We ran r²SCAN on NbPt3Al2 [P4/mmm] and found that its ωp is 5.45 eV, its vF,rms is 6.15 ×10⁵ m/s, its figure of merit ρ0λ is 11.8 ×10⁻¹⁶ Ω m², its smallest principal plasma frequency is 5.35 eV, its maximum plasma frequency is 5.50 eV and its ρ × λ (best axis) is 11.2 ×10⁻¹⁶ Ω m². We ran r²SCAN on SrIrSn2 [#63] and found that its ωp is 4.12 eV, its vF,rms is 6.07 ×10⁵ m/s, its figure of merit ρ0λ is 18.7 ×10⁻¹⁶ Ω m², its smallest principal plasma frequency is 3.27 eV, its maximum plasma frequency is 4.64 eV and its ρ × λ (best axis) is 15.6 ×10⁻¹⁶ Ω m². We ran r²SCAN on Sc8IrSn2 [C2/m] and found that its ωp is 1.36 eV, its vF,rms is 1.57 ×10⁵ m/s, its figure of merit ρ0λ is 44.8 ×10⁻¹⁶ Ω m², its smallest principal plasma frequency is 1.21 eV, its maximum plasma frequency is 1.55 eV and its ρ × λ (best axis) is 35.6 ×10⁻¹⁶ Ω m². We ran r²SCAN on Sc6Sb2P [#189] and found that its ωp is 1.83 eV, its vF,rms is 2.00 ×10⁵ m/s, its figure of merit ρ0λ is 32.5 ×10⁻¹⁶ Ω m², its smallest principal plasma frequency is 1.39 eV, its maximum plasma frequency is 2.49 eV and its ρ × λ (best axis) is 17.7 ×10⁻¹⁶ Ω m². When Y2IrB10 [#55] is calculated with r²SCAN, the ωp is 3.49 eV, the vF,rms is 5.73 ×10⁵ m/s, the figure of merit ρ0λ is 24.2 ×10⁻¹⁶ Ω m², the smallest principal plasma frequency is 2.96 eV, the maximum plasma frequency is 4.30 eV and the ρ × λ (best axis) is 16.9 ×10⁻¹⁶ Ω m². We ran r²SCAN on Gd5Rh3 [P63/mcm] and found that its ωp is 2.43 eV, its vF,rms is 3.02 ×10⁵ m/s, its figure of merit ρ0λ is 27.4 ×10⁻¹⁶ Ω m², its smallest principal plasma frequency is 1.96 eV, its maximum plasma frequency is 3.17 eV and its ρ × λ (best axis) is 16.8 ×10⁻¹⁶ Ω m². When CoNiAs2 [#164] is calculated with r²SCAN, the ωp is 5.02 eV, the vF,rms is 4.87 ×10⁵ m/s, the figure of merit ρ0λ is 10.1 ×10⁻¹⁶ Ω m², the smallest principal plasma frequency is 4.78 eV, the maximum plasma frequency is 5.14 eV and the ρ × λ (best axis) is 9.58 ×10⁻¹⁶ Ω m². When LaIrI [#164] is calculated with r2SCAN+rVV10, the ωp is 1.13 eV, the vF,rms is 2.50 ×10⁵ m/s, the figure of merit ρ0λ is 104 ×10⁻¹⁶ Ω m², the smallest principal plasma frequency is 0.67 eV, the maximum plasma frequency is 1.30 eV and the ρ × λ (best axis) is 77.4 ×10⁻¹⁶ Ω m². We ran r²SCAN on La5CuAg4 [P4/mmm] and found that its ωp is 4.50 eV, its vF,rms is 5.40 ×10⁵ m/s, its figure of merit ρ0λ is 13.7 ×10⁻¹⁶ Ω m², its smallest principal plasma frequency is 3.78 eV, its maximum plasma frequency is 4.82 eV and its ρ × λ (best axis) is 11.9 ×10⁻¹⁶ Ω m². When Ti3Ta2Rh [Cmmm] is calculated with r²SCAN, the ωp is 3.32 eV, the vF,rms is 2.60 ×10⁵ m/s, the figure of merit ρ0λ is 13.0 ×10⁻¹⁶ Ω m², the smallest principal plasma frequency is 2.81 eV, the maximum plasma frequency is 3.61 eV and the ρ × λ (best axis) is 11.0 ×10⁻¹⁶ Ω m². When TaIr5Al4 [#123] is calculated with r²SCAN, the ωp is 5.29 eV, the vF,rms is 9.20 ×10⁵ m/s, the figure of merit ρ0λ is 16.9 ×10⁻¹⁶ Ω m², the smallest principal plasma frequency is 5.03 eV, the maximum plasma frequency is 5.41 eV and the ρ × λ (best axis) is 15.5 ×10⁻¹⁶ Ω m². When LaIrGa5 [#123] is calculated with r²SCAN, the ωp is 4.84 eV, the vF,rms is 7.60 ×10⁵ m/s, the figure of merit ρ0λ is 16.7 ×10⁻¹⁶ Ω m², the smallest principal plasma frequency is 3.82 eV, the maximum plasma frequency is 5.28 eV and the ρ × λ (best axis) is 14.1 ×10⁻¹⁶ Ω m². When GdCu4Ag [#216] is calculated with r²SCAN, the ωp is 3.22 eV, the vF,rms is 3.55 ×10⁵ m/s and the figure of merit ρ0λ is 19.2 ×10⁻¹⁶ Ω m². When RhAu2Zn2 [#65] is calculated with r²SCAN, the ωp is 5.80 eV, the vF,rms is 9.19 ×10⁵ m/s, the figure of merit ρ0λ is 14.2 ×10⁻¹⁶ Ω m², the smallest principal plasma frequency is 5.40 eV, the maximum plasma frequency is 6.11 eV and the ρ × λ (best axis) is 12.7 ×10⁻¹⁶ Ω m². We ran r²SCAN on Ba9In3O2 [#164] and found that its ωp is 2.10 eV, its vF,rms is 2.52 ×10⁵ m/s, its figure of merit ρ0λ is 30.7 ×10⁻¹⁶ Ω m², its smallest principal plasma frequency is 2.00 eV, its maximum plasma frequency is 2.14 eV and its ρ × λ (best axis) is 29.5 ×10⁻¹⁶ Ω m². We ran r²SCAN on ThCuIn [F-43m] and found that its ωp is 1.31 eV, its vF,rms is 4.16 ×10⁵ m/s and its figure of merit ρ0λ is 126 ×10⁻¹⁶ Ω m². When SrRh2SnSb [P4/nmm] is calculated with r²SCAN, the ωp is 3.89 eV, the vF,rms is 5.07 ×10⁵ m/s, the figure of merit ρ0λ is 17.8 ×10⁻¹⁶ Ω m², the smallest principal plasma frequency is 2.74 eV, the maximum plasma frequency is 4.35 eV and the ρ × λ (best axis) is 14.3 ×10⁻¹⁶ Ω m². We ran r²SCAN on La2MgCu3Ge4 [#115] and found that its ωp is 3.59 eV, its vF,rms is 5.88 ×10⁵ m/s, its figure of merit ρ0λ is 24.4 ×10⁻¹⁶ Ω m², its smallest principal plasma frequency is 2.67 eV, its maximum plasma frequency is 3.98 eV and its ρ × λ (best axis) is 21.1 ×10⁻¹⁶ Ω m². We ran r²SCAN on Nb4AgAu5 [#123] and found that its ωp is 5.66 eV, its vF,rms is 5.85 ×10⁵ m/s, its figure of merit ρ0λ is 9.47 ×10⁻¹⁶ Ω m², its smallest principal plasma frequency is 2.79 eV, its maximum plasma frequency is 6.65 eV and its ρ × λ (best axis) is 6.98 ×10⁻¹⁶ Ω m². When Hf2TiSi2 [#127] is calculated with r²SCAN, the ωp is 2.16 eV, the vF,rms is 3.01 ×10⁵ m/s, the figure of merit ρ0λ is 33.9 ×10⁻¹⁶ Ω m², the smallest principal plasma frequency is 1.87 eV, the maximum plasma frequency is 2.30 eV and the ρ × λ (best axis) is 30.6 ×10⁻¹⁶ Ω m². We ran r²SCAN on La2Rh2Ge [#15] and found that its ωp is 2.49 eV, its vF,rms is 2.76 ×10⁵ m/s, its figure of merit ρ0λ is 23.7 ×10⁻¹⁶ Ω m², its smallest principal plasma frequency is 2.28 eV, its maximum plasma frequency is 2.83 eV and its ρ × λ (best axis) is 18.5 ×10⁻¹⁶ Ω m². We ran r²SCAN on Sc5Ga2Bi [#140] and found that its ωp is 1.95 eV, its vF,rms is 1.94 ×10⁵ m/s, its figure of merit ρ0λ is 28.4 ×10⁻¹⁶ Ω m², its smallest principal plasma frequency is 1.94 eV, its maximum plasma frequency is 1.97 eV and its ρ × λ (best axis) is 28.3 ×10⁻¹⁶ Ω m². We ran r²SCAN on Ni8IrPt2 [P-1] and found that its ωp is 4.65 eV, its vF,rms is 3.21 ×10⁵ m/s, its figure of merit ρ0λ is 9.32 ×10⁻¹⁶ Ω m², its smallest principal plasma frequency is 4.47 eV, its maximum plasma frequency is 4.82 eV and its ρ × λ (best axis) is 8.34 ×10⁻¹⁶ Ω m². When AuSn4Te2Se [#10] is calculated with r2SCAN+rVV10, the ωp is 5.07 eV, the vF,rms is 8.93 ×10⁵ m/s, the figure of merit ρ0λ is 18.6 ×10⁻¹⁶ Ω m², the smallest principal plasma frequency is 4.87 eV, the maximum plasma frequency is 5.35 eV and the ρ × λ (best axis) is 16.7 ×10⁻¹⁶ Ω m².